Simulation summary

1. TiNbRu₄Al₂ in R3̄m, (101̄0) facet, 3.7 Å thick film: GGA-PBEsol work function φ 4.32 eV